DFT results

formula & space group & system & theory & result \\
\hline
Rb$_{2}$CdPb intermetallic & No. 63 & in the unit cell of Cs$_{2}$CdPb & DFT-HSE06 & calculated smallest direct gap 0.508 eV \\
V3W3Sb2 & R32 & - & MGGAC & calculated band gap 0.0 eV \\
hafnium antimonide HfSb & No. 194 & - & DFT-PBEsol & volume 24 Å³ per atom \\
hafnium cobalt nickel silicide HfCoNiSi$_{2}$ & No. 66 & (001) plane strained biaxially by +2.4% & DFT-PBEsol & volume 14 Å³ per atom \\